{"formula": "MgCo4Sn6", "sg": "I-42m, no. 121", "xc": "r2SCAN", "absorption of a small sphere in water (400 to 700 nm) [μm²/μm³]": 8.4, "absorption of a small sphere in water (700 to 1350 nm) [μm²/μm³]": 3.9}